{"formula": "Ti2HfC3", "sg": "P-3m1, #164", "case": "(10-10) slab, 5.5 Å thick film", "xc": "DFT-r2SCAN", "remark": "doubtful: it includes the strain energy of another functional's geometry", "surface energy [J/m²]": 4.26}